| Formula | Method | Remark | Reaction barrier referenced to the separately adsorbed reactants [eV] |
|---|---|---|---|
| surface reaction MoOCl3* + Si* ⟶ MoOCl2* + SiCl* on the Mo(110) slab | optB88-vdW//rev-vdW-DF2 | the same calculation in rev-vdW-DF2 missed its lab check | 1.24 |
| surface reaction CH3CHC(O)CHC* + O* ⟶ CH3CC(O)CHC* + OH* on the Ru(0001) slab | RPBE//rev-vdW-DF2 | - | 1.83 |
| AlH3Cl + ScCl2 → AlH2Cl + ScHCl2 reaction with all species adsorbed on Al/Sc-terminated Al3Sc(111) | RPBE//rev-vdW-DF2 | the barrier may be too low, as DFT didn't follow the whole path; a lower minimum lies just before the saddle; the top lies below the separated reactants or products | -0.44 |
| surface reaction RhCl(PF3)2* + H* ⟶ Rh(PF3)2* + HCl* on the Rh(211) slab | RPBE//rev-vdW-DF2 | a bond is so stretched that an adsorbate may be little more than its pieces; freeing the products takes more than this barrier; the barrier may be far too high, as the path may not begin at the reactant's lowest pose; probably too high; only an estimate, as no saddle converged; a reactant or product has no intact minimum | 0.95 |
| reaction HF* + O* → OH* + F* on Al-terminated θ-CuAl2(001) | RPBE//rev-vdW-DF2 | a lower minimum lies just before the saddle | 0.44 |
| the reaction WCl5* + H* → WCl4* + HCl* on W(110) | optB88-vdW//rev-vdW-DF2 | the same calculation in rev-vdW-DF2 missed its lab check; the barrier may be far too high, as the path may not begin at the reactant's lowest pose; only an estimate, as no saddle converged | 2.29 |
| surface reaction IrF6* + Si* ⟶ IrF5* + SiF* on the Ir(211) slab | r²SCAN+rVV10//rev-vdW-DF2 | the same calculation in rev-vdW-DF2 missed its lab check | 0.30 |
| reaction ScCp2Cl* + H* → ScCpCl* + CpH* on Sc/Si-terminated ScSi(010) (axes c < a < b) | r²SCAN+rVV10//rev-vdW-DF2 | the same calculation in rev-vdW-DF2 missed its lab check; the saddle is only one stage's, and another may be higher; DFT didn't follow the whole path | 1.46 |
| surface reaction CH3N(CH3)CH2C(CH2)O* + O* ⟶ CH3N(CH2)CH2C(CH2)O* + OH* on the Cu(111) slab | RPBE//rev-vdW-DF2 | - | 1.27 |
| elementary step *Ir(CH2CHCH2)3 + *H → *Ir(CH2CHCH2)2 + *CH3CHCH2 on the Si-terminated (011) surface of IrSi (b < a < c setting) | rev-vdW-DF2 | this method missed its lab check; DFT didn't follow the whole path | 1.02 |
| surface reaction CH3N(C)CH2CN(CH3)CH3* + O* ⟶ CH3N(C)CH2CN(CH2)CH3* + OH* on the Ni(111) slab | rev-vdW-DF2 | this method missed its lab check | 1.42 |
| the reaction TaBr* + H* → Ta* + HBr* on Al-terminated Al3Ta(110) | RPBE//rev-vdW-DF2 | a lower minimum lies just before the saddle; the top lies below the separated reactants or products | 2.02 |